Q: What does PBEsol give for a periodically ordered alloy containing 1 Ge_In per 8 In lattice sites in indium phosphide (InP) (space group F-43m) (neutral In7GeP8 supercell, space group F-43m)?
A: The average lattice parameter a referred to the host unit cell is 5.854 angstrom.

Task: estimate the r2SCAN result for an N dangling bond (backed by three Ga) near the interface of Al2O3 on Al0.25Ga0.75N(0001) (1.0 Å into the Al0.25Ga0.75N from interface 2, the N face, (000-1), of Al0.25Ga0.75N against Al2O3, total charge 0, reaction: N-H → bare N + H on a nearby anion) (remark: one path at one site in one model; only H's modes are counted; not checked against measurements).
Answer: forward-barrier shift from zero-point motion with hydrogen -0.154 eV, forward-barrier shift from zero-point motion with deuterium -0.109 eV, zero-point contribution to the barrier of the back reaction with hydrogen -0.133 eV, zero-point energy correction to the reverse barrier for deuterium -0.094 eV, zero-point energy contribution to ΔE of reaction, with hydrogen -0.021 eV and ZPE correction to the reaction energy (D) -0.015 eV

Q: What does r²SCAN on HSE06 geometries give for the Ca(Ga)-Li(i) complex in wurtzite gallium nitride (charge +1, spin 1/2, about Cs symmetry, nucleus: N with 4 Ga at 1.92 to 1.95 Å, 2.81 Å from the atom with the most spin, mean of 2 alike) (remark: in a test radical the isotropic part was over 25% off the all-electron value)?
A: The ¹⁴N isotropic hyperfine coupling constant is 5.37 MHz and the dipolar hyperfine coupling T of ¹⁴N (A∥ = A_iso + 2T) is 3.88 MHz.

Q: What does r²SCAN+rVV10 give for the band of the antisymmetric W-O stretch of O bonded to Mo and two W (one mode per cell) at the reacting site after the step MoO2Cl2 → MoO2Cl* + Cl* on pristine W(110) (1.1 nm² surface cell) (remark: not checked against measurements; the product may have lower forms)?
A: The infrared intensity per cell for polarization perpendicular to the surface is 1.1 km/mol.